Simulation summary

* ditungsten boride (Pbcn, no. 60): PET-MAD-S 1.6 (machine-learned potential) E_form -0.13 eV atom⁻¹; vs observed: W2B (tetragonal C16 CuAl2-type, I4/mcm): formation enthalpy = -65.3 kJ/mol (298 K)
* sodium germanate (Cmc2_1, no. 36): LDA E_form -2.03 eV atom⁻¹
* lanthanum yttrium aluminum oxide LaYAl2O6 (P4/mmm, no. 123), m/n superlattice, m = 2, n = 2: HSE06 E_form -3.44 eV atom⁻¹
* hafnium titanium telluride HfTiTe4 (C2/m, no. 12): SCAN (remark: doubtful: it includes the strain energy of another functional's geometry) E_form -0.80 eV atom⁻¹
* Y2CSe (R3m): optB88-vdW (remark: doubtful: it includes the strain energy of another functional's geometry) E_form -1.35 eV atom⁻¹
* intermetallic TiNi2Pt2 (P2/c, no. 13), m/n superlattice, m = 2, n = 2: PBEsol E_form -0.22 eV atom⁻¹
* CaCsMgRbSb2 (Pm, no. 6), m/n superlattice, m = 2, n = 2: HSE06 E_form -0.79 eV atom⁻¹
* Cu6InSn (P4/nmm), 2 + 2 superlattice: vdW-DF-C09 E_form 0.05 eV atom⁻¹
* intermetallic ScAgCuIn (F-43m, no. 216): PET-MAD-S 1.6 (machine-learned potential) E_form -0.31 eV atom⁻¹
* HfTiCl6 (P-31m): r²SCAN+D3(BJ) E_form -2.01 eV atom⁻¹
* intermetallic CoNiPt2 (Pmmm, no. 47), m/n superlattice, m = 2, n = 2: PBEsol E_form -0.09 eV atom⁻¹
* intermetallic NbNi (P4/mmm, no. 123): LDA (remark: doubtful: it includes the strain energy of another functional's geometry) E_form -0.16 eV atom⁻¹; vs observed: NbNi (phase not stated): formation enthalpy = -45.2 kJ/mol
* Hf2Ni8AgHg (P-4m2), 1 + 1 superlattice: HSE06 E_form -0.25 eV atom⁻¹
* intermetallic Hf2CrCd (P4/mmm, no. 123): r²SCAN+rVV10 E_form 0.07 eV atom⁻¹
* hafnium tantalum tungsten silicide Hf2TaWSi2 (P2_1/m, no. 11), m/n superlattice, m = 4, n = 4: PET-OMat-S (machine-learned potential) E_form -0.65 eV atom⁻¹
* Ca4SeSr2Te5 (C2/m, no. 12): PET-OMAD-S+D3(BJ) (machine-learned potential) E_form -1.77 eV atom⁻¹
* barium calcium oxide BaCaO4 (Cmmm, no. 65), m/n superlattice, m = 1, n = 1: MACE-MPA-0 (machine-learned potential) E_form -1.92 eV atom⁻¹
* intermetallic VFe2Pt2 (C2/m, no. 12): r2SCAN (remark: doubtful: it includes the strain energy of another functional's geometry) E_form -0.35 eV atom⁻¹
* intermetallic W2CoIr (Pmma, no. 51), m/n superlattice, m = 1, n = 1: PET-OMat-S (machine-learned potential) E_form -0.11 eV atom⁻¹
* NaPoSe2 (I4_1/amd, no. 141): PET-MAD-S 1.6 (machine-learned potential) E_form -0.63 eV atom⁻¹
* intermetallic V3Mo3RhGa (R3, no. 146), m/n superlattice, m = 1, n = 1: r2SCAN E_form -0.21 eV atom⁻¹
* As2Ga3InN2 (P-4m2, no. 115): PET-OMat-S (machine-learned potential) E_form -0.07 eV atom⁻¹
* Ca2GeN4Si (I-4, no. 82): WC (remark: doubtful: it includes the strain energy of another functional's geometry) E_form -1.25 eV atom⁻¹
* VWIr4 (P2/c), 2 + 2 superlattice: r2SCAN E_form -0.33 eV atom⁻¹
* TaNbPd (P4/mbm), 1 + 1 superlattice: TM (remark: doubtful: it includes the strain energy of another functional's geometry) E_form -0.07 eV atom⁻¹
* nickel digermanide (Fm-3m, no. 225): LDA E_form -0.25 eV atom⁻¹
* CoGe3NiPdPt3Si3 (Pm, no. 6), m/n superlattice, m = 1, n = 1: LDA (remark: doubtful: it includes the strain energy of another functional's geometry) E_form -0.45 eV atom⁻¹
* cobalt platinum palladium silicide Co2PtPdSi2 (P-4m2, no. 115): PBEsol E_form -0.50 eV atom⁻¹
* HISeZr, atomically thin sheet: r2SCAN (remark: doubtful: it includes the strain energy of another functional's geometry) E_form -1.16 eV atom⁻¹
* LiIrNiGa (F-43m): SevenNet-l3i5 (machine-learned potential) E_form -0.38 eV atom⁻¹
* WFe3 (Cmcm): PBEsol E_form 0.05 eV atom⁻¹
* intermetallic V2RuPt (Pmmm, no. 47), m/n superlattice, m = 2, n = 2: SCAN+rVV10 (remark: doubtful: it includes the strain energy of another functional's geometry) E_form -0.50 eV atom⁻¹